With r²SCAN+rVV10, we obtain for initially bare Rh(100), after adsorbing 20.9 F per nm² (1.15 nm² cell) (remark: a rebuilt layer, which a real surface needn't reach; its electronic state is in doubt; r2SCAN+rVV10's magnetism here may be an artefact) an avg. Bader partial charge, added F on 2 Rh of -0.55 e and a mean F-Rh bond length for added fluorine bonded to 2 Rh of 2.020 Å.
Calculations on a rearranged form of hydroxylated tetragonal SrTiO3(001), SrO-ended, with OH that bridge two Sr and lattice OH, after replacing 0.8 OH per nm² by Br (1.21 nm² cell) with r²SCAN+rVV10 yield an avg. Bader partial charge, added Br on 2 Sr of -0.80 e and a mean Br-Sr bond length for added bromine bonded to 2 Sr of 3.161 Å.